{"formula": "Ti3Mo2Pt", "sg": "Cmmm", "case": "(010) surface, 13.2 Å film", "xc": "EAM (force field)", "surface energy [J/m2]": 1.73}
{"formula": "Li2TiN2", "sg": "P-3m1", "case": "(11-20) surface, 6.1 Å film", "xc": "PBEsol", "surface energy [J/m2]": 1.53}